α-quartz silica (P3221), complex formed by B at the Si position and Cu at an interstitial site, C1-symmetric defect with net charge +1 by RPBE at r2SCAN's lattice → average B–O bond length over 2 bonds to the defect B 1.412 Å
baddeleyite-type hafnium oxide, B at an interstitial site, C1-symmetric defect with net charge +1 by PBEsol at r2SCAN's lattice → average B–O bond length over 2 bonds to the defect B 1.420 Å